Calculated properties

Compound, Symmetry, Case, Theory, Remark, Magnetic moment [μB/atom], lab value
Co-Al-Sn compound Co2AlSn, #139, -, DFT (r2SCAN), -, 0.3, -
MgV2O5 (magnesium vanadium oxide), #63, -, LAK, -, 0.2, -
UPdGe (uranium palladium germanide), #189, -, DFT (r2SCAN), -, 1.0, -
Mg2CrN3 (magnesium chromium nitride), #15, -, AM05, -, 0.2, -
Hf2CrMn, Fm-3m, -, r²SCAN+SOC, -, 0.7, -
TiTaCr2C4, R-3m, on the lattice of ZrTaCr2C4, HLE17, -, 0.6, -
Re3VS6Se2, #156, -, rVV10, -, 0.1, -
Hf-Au-Mn compound HfAuMn, #107, -, TM, not the ground state, 0.0, -
Co2GaGe, Fm-3m, +0.75% uniaxial strain along [111], DFT-LDA, -, 0.2, -
InMgTiCl6 (indium magnesium titanium chloride), #149, -, PBEsol+U+SOC, -, 0.1, -
Fe-Cu-Al compound Fe4CuAl5, #123, -, WC, -, 0.2, -
Eu2STe, P4/mmm, +1% uniaxial strain along [100], DFT (PBEsol), -, 3.5, -
Mn3CdTeO8, #43, -, PBE+U, -, 0.0, -
Nb-Mo-Ru-Co compound NbMoRuCo, #216, -1.2% uniaxial strain parallel to [111], DFT (r2SCAN), -, 0.7, -
CrAg5P (chromium silver phosphide), #123, with the lattice vectors of CrPd5P, DFT (PBEsol), -, 0.6, -
L12 VPd3, -, -, WC, -, 0.3, -
rutile chromium(IV) oxide, -, -, hybrid DFT (HSE06), not the ground state, 0.0, "saturation moment per atom 0.667 μB (tetragonal, low temperature)"
Ru-Ir-Co compound Ru2Ir9Co, #123, (001) plane strained biaxially by -2.4%, PBEsol+SOC, doubtful, 0.0, -
Heusler NbCo2Al, -, 8 GPa, hybrid DFT (HSE06), -, 0.5, "NbCo2Al (L2_1, Fm-3m) at ambient pressure: saturation moment per atom 0.338 μB"
Ti5Co4Al, P4/mmm, -3% biaxial strain in the (110) plane, DFT (r2SCAN), doubtful, 0.4, -
Co-Pt-Pd-Cu compound CoPtPdCu, #99, ferromagnetic alignment, DFT (r2SCAN), -, 0.7, -
W-Ir-Co compound WIrCo2, #63, "+1.6% equibiaxial strain in (010), other strain components zero", DFT (r2SCAN), -, 0.4, -
Mo-Ru-Co compound MoRu6Co3, #156, -, hybrid DFT (HSE06), -, 0.7, -
OsS2Br12, #12, -, vdW-DF-C09, -, 0.1, -
Fe-Pt-Ni compound Fe3Pt2Ni, #156, -, optB86b-vdW, -, 1.6, -
FeCo3Ge (iron cobalt germanide), #63, -, vdW-DF2, -, 1.3, -
Fe-Ni-Ag compound FeNi2Ag, #123, with the lattice vectors of FePd2Ag, DFT (PBEsol), -, 1.0, -
Ca-Cr-Rh compound CaCrRh2, #123, 3 GPa, DFT-LDA, -, 0.3, -
U3Si2B2, #139, -, HLE17, -, 1.1, -
Mn-Fe-Pt-Ni compound MnFe2Pt2Ni5, #99, -, revTPSS, -, 1.3, -
Ir-Co-Ni compound IrCo5Ni, #65, (100) plane strained biaxially by +1%, DFT (r2SCAN), -, 1.5, -
Mn2CuF6 (manganese copper fluoride), #136, -, DFT (r2SCAN), -, 1.0, -